Nb5Cr in Cmmm, -2% biaxial strain in the (001) plane by DFT (r2SCAN) -> first-shell Nb bond distance (max.) 3.354 Å, out-of-plane strain ε⊥ for the (001) orientation 2.058 %
Ta₈Nb₂Pd in C2/m, -0.8% uniaxial strain along [010] by DFT (r2SCAN) -> first-shell Nb bond distance (max.) 2.847 Å, average Poisson strain 0.290 %
NbPd₂ in Immm, +2.4% biaxial strain in the (001) plane by DFT (r2SCAN) -> first-shell Nb bond distance (max.) 2.899 Å, out-of-plane strain ε⊥ for the (001) orientation -1.744 %
Nb₃VO₈ in Pmmm, -0.8% uniaxial strain along [100] by DFT (r2SCAN) -> first-shell Nb bond distance (max.) 2.065 Å, average Poisson strain 0.255 %
NbOBrI₂ in C2/m, -1% biaxial strain in the (010) plane by r²SCAN+D3(BJ) -> first-shell Nb bond distance (max.) 1.930 Å, out-of-plane strain ε⊥ for the (010) orientation 0.053 %
Nb₃FeCu in Fmmm by DFT (r2SCAN) -> first-shell Nb bond distance (max.) 3.216 Å
Nb₃Ru in Cmcm, +3% biaxial strain in the (001) plane by DFT (r2SCAN) -> first-shell Nb bond distance (max.) 2.884 Å, out-of-plane strain ε⊥ for the (001) orientation -3.008 %
Nb₃WMo₃ in Fmm2, -1.5% uniaxial strain along [010] by DFT (r2SCAN) -> first-shell Nb bond distance (max.) 3.322 Å, average Poisson strain 0.541 %
Ta₃NbO₆ in P1̄, -1.2% uniaxial strain along [100] by DFT (r2SCAN) -> first-shell Nb bond distance (max.) 2.312 Å, average Poisson strain 0.300 %
NbMoW₅ in Cm, -1.5% biaxial strain in the (001) plane by DFT (r2SCAN) -> first-shell Nb bond distance (max.) 2.823 Å, out-of-plane strain ε⊥ for the (001) orientation 1.520 %
wolframite indium orthoniobate, +1% uniaxial strain along [010] by DFT (r2SCAN) -> first-shell Nb bond distance (max.) 2.160 Å, average Poisson strain -0.311 %
NbMoTe₄ in Amm2, -1.6% uniaxial strain along [100] by r²SCAN+rVV10 -> first-shell Nb bond distance (max.) 2.803 Å, average Poisson strain 0.553 %